## YAG (Y3Al5O12) (Ia-3d), B on Al's site, on the 24d site with 4 O neighbours at a mean 1.77 Å
DFT-r2SCAN results
Q$_{Bader}$(B), q = 0: 2.41 e